{"formula": "Ag2CdGeSe3Te(010) surface", "sg": "Cm", "case": "d_slab = 8.4 Å", "xc": "LDA", "ionization energy [eV]": 5.75}
{"formula": "Ga2SSeTe(010) surface", "sg": "Cc", "case": "d_slab = 13.7 Å", "xc": "r²SCAN", "ionization energy [eV]": 5.62}
{"formula": "gadolinium pyrosilicate (Gd2Si2O7)", "sg": "P21/c", "case": "(010) surface, d_slab = 16.5 Å", "xc": "HSE06", "ionization energy [eV]": 7.24}
{"formula": "AuAlClBr3", "case": "2D slab", "xc": "LDA", "remark": "doubtful", "ionization energy [eV]": 6.87}
{"formula": "ZrBrCl", "sg": "P21/m", "case": "2D slab, 1-layer slab", "xc": "LDA", "ionization energy [eV]": 4.68}
{"formula": "HgZnSeTe", "sg": "P3m1", "case": "(11-20) surface, 4.3 Å film", "xc": "HSE06", "ionization energy [eV]": 6.06}
{"formula": "tetragonal magnesium fluoride(110) surface", "case": "d_slab = 13.1 Å", "xc": "LDA", "ionization energy [eV]": 8.98}
{"formula": "CdAs2", "sg": "P41212", "case": "(100) surface, 8.4 Å film", "xc": "HSE06", "ionization energy [eV]": 4.65}
{"formula": "CdZn3S3Te(010) surface", "sg": "Cm", "case": "d_slab = 7.9 Å", "xc": "r²SCAN", "ionization energy [eV]": 5.90}
{"formula": "Cu2SiTe3(100) surface", "sg": "Imm2", "case": "d_slab = 4.2 Å", "xc": "PBEsol", "ionization energy [eV]": 4.60}
{"formula": "Pb3CdSSe3", "sg": "Imm2", "case": "2D slab, 1-layer slab", "xc": "rVV10", "remark": "doubtful", "ionization energy [eV]": 4.83}
{"formula": "monoclinic GeO2", "sg": "P21/c", "case": "(001) surface, 4.4 Å film", "xc": "r²SCAN", "ionization energy [eV]": 7.37}